Computed values

At the PBE level, NiCu2Al (P2/m) (biaxial ε∥ = +0.5%, (001) plane) (remark: doubtful) shows an average in-plane normal stress (+ tensile, − compressive) of 1.602 GPa.
At the PET-OMat-S (machine-learned potential) level, InGaPSb (P3m1) (on the lattice of InGaAsSb) shows a minimum optical phonon frequency ω_min at the Γ point (imaginary modes negative) of 46.97 1/cm.